Simulation summary

We ran PET-OMat-S (machine-learned potential) on the (110) surface of MnPd4 (I4/m) (4.3 Å film) (remark: not the ground state) and found that its surface energy is 1.8 J/m2. We ran PET-OMat-S (machine-learned potential) on a (11-20)-oriented surface of ordered Ba0.5Sr0.5Te (R-3m) (9.6 Å film) and found that its surface energy is 0.5 J/m2. We ran PBEsol on Te(Ga) in wurtzite GaN (1 in 18) and found that its substitution energy is 6.3 eV. We ran PBEsol on Nb3MoRu2 (Cmmm) and found that its density of states within about 0.2 eV of the Fermi level is 0.754 states/eV per atom, its shear modulus (Hill average) is 91.55 GPa, its Young's modulus (Hill average) is 244.8 GPa, its Poisson's ratio (Hill average) is 0.337, its longitudinal speed of sound in a polycrystal is 6.050 km/s and its transverse speed of sound in a polycrystal is 3.002 km/s. We ran r2SCAN on a (010)-oriented surface of MgZr3Pt2PdIn2 (Amm2) (6.5 Å film) and found that its surface energy is 1.8 J/m2. We ran PBEsol on a (010) film of Sr2Zn3O5 (about 8 Å thick (on the ordered crystal's own axes), with Mg for the outermost Zn) and found that its mean distance to the nearest neighbour is 2.043 Å, its height between the outermost atoms is 6.685 Å and its distance from a replaced site to the nearest atom of the rest of the film is 1.979 Å. We ran rev-vdW-DF2 on a (010)-oriented surface of CuAl2Se3I (Cm) (9.7 Å film) (remark: doubtful: it includes the strain energy of another functional's geometry) and found that its surface energy is 0.6 J/m2. When InBi2Se4 (R-3m) is calculated with rVV10, the formation energy is -0.4 eV/atom. When a (10-11)-oriented surface of Ag2Cr2TiSe6 (P-31m) (8.3 Å film) is calculated with PBEsol, the ionization energy is 5.1 eV. We ran rVV10 on neutral Va(Se) (site 4 of 8) in NbWMo2Se8 (Cm) (24-atom cell, from the pure elements) and found that its formation energy is 3.0 eV. When Fe(Cd) in chalcopyrite CdSnAs2 (I-42d) (1 in 8) is calculated with PBEsol (remark: doubtful: the moment doesn't fit the electron count, so bands are partly filled on this k-mesh), the net spin moment of the cell is 3.583 μB and the largest spin moment on one atom is 2.744 μB. When the (001) surface of Ca2MgO3 (Immm) (4.9 Å film) is calculated with LDA, the ionization energy is 3.5 eV. When Cr3MoC2 (Fmm2) is calculated with PBEsol, the volume is 9 Å³/atom. We ran HISS on neutral Va(Mg) (site 2 of 2) in Mg3MnO4 (Cmmm) (32-atom cell) and found that its calculated gap between filled and empty levels is 3.020 eV, its net spin moment of the cell is 0.000 μB and its largest spin moment on one atom is 4.362 μB. We ran HSE06 on a neutral N vacancy (site 1 of 3) in Sc3In2Al3N8 (P2/m) (32-atom cell) and found that its calculated widest gap near the Fermi level is 1.425 eV and its calculated gap between filled and empty levels is 0.000 eV. We ran PBEsol on Al5P2As2Sb (R3m) (remark: doubtful: the gap is so narrow that the bands may be inverted) and found that its hole mass (harmonic mean over directions) is 0.281 m_e. We ran HSE06 on a sheet of ordered PtSe1.5Te0.5 (C2/m) (2 layers) and found that its calculated band gap is 0.6 eV. We ran PBEsol on Sc3In2Ga2N7 (R3m) and found that its bulk modulus is 205 GPa. We ran LDA on the (100) surface of Ti2In5 (P4/mbm) (5.0 Å film) and found that its density of states within about 0.2 eV of the Fermi level is 1.364 states/eV per atom. When Y3AgPd2Si2Ge (Amm2) is calculated with r2SCAN, the formation energy is -0.9 eV/atom. We ran HSEsol+SOC on a (110)-oriented surface of RuPdAs (F-43m) (6.1 Å film) and found that its work function is 5.0 eV. When a (010)-oriented surface of double perovskite LiLa2SbO6 (11.5 Å film) is calculated with HSEsol+SOC, the electron affinity is 2.7 eV. We ran PBEsol on neutral Sn(Bi) in Au2In2SnBi (R3m) (24-atom cell, from the pure elements) and found that its formation energy is -0.3 eV. We ran r2SCAN on a substitutional Sb impurity at the Lu site in M'-type lutetium tantalate (1 in 4) and found that its lattice constant a is 5.098 Å, its lattice constant b is 5.482 Å, its lattice constant c is 5.296 Å, its mean distance from the doped site to its 8 nearest neighbours is 2.458 Å and its change in volume per atom is 2.385 %.